Compound & Symmetry & Case & Theory & ΔE_sub [eV] \\
\hline
Cr2InTe4 & I41/amd, #141 & nickel substituting for chromium (Ni_Cr), 1 in 8 & MACE-MPA-0 (machine-learned potential) & 0.34 \\
TiTaMo2 & P4/mmm, #123 & vanadium substituting for tantalum, 1 in 8 & r2SCAN+SOC & 0.26 \\